Calculated properties

Crystal & Symmetry & Functional & Remark & ΔH$_{mix}$ relative to Cd$_{3}$HgSTe$_{3}$ (Pm) and Pb$_{3}$HgSTe$_{3}$ (Pm) [meV per atom] \\
\hline
CdPb2HgSTe3 & Pm & PBEsol & doubtful: the cell and its end members may not have kept one structure & 35.63 \\